GGA-PBEsol gives Sc3Pd2Sn4 [P-6] a lowest optical phonon at the zone centre (negative if imaginary) of 42.79 cm⁻¹.